DFT results

compound  symmetry  system  method  remark  isotropic component of the ⁹¹Zr hyperfine tensor [MHz]
monoclinic zirconium(IV) oxide  P2_1/c  Cl_O–La_Zr complex, charge +1, spin 1/2, on the O site with 3 Zr at a mean 2.09 Å, about C1 symmetry, nucleus: Zr with 6 O at 2.04 to 2.23 Å and 1 Cl at 2.60 Å, 4.94 Å from the atom with the most spin  DD-PBE0 on HSE06 geometries  this charge is never the stable one; the isotropic part is numerically unsure by about 3 MHz; the isotropic part lacks core polarization  -8.84
ordered Hf0.5Zr0.5O2  Pc  Al_Zr–N_O complex, polar orthorhombic phase, Hf and Zr in alternate (001) planes, charge -1, spin 1/2, on the O site with 1 Hf and 2 Zr at a mean 2.11 Å, about C1 symmetry, nucleus: Zr with 6 O at 2.02 to 2.35 Å and 1 N at 2.25 Å, 2.25 Å from the atom with the most spin  PBEsol on HSE06 geometries  the isotropic part is numerically unsure by about 3 MHz; the isotropic part lacks core polarization  8.57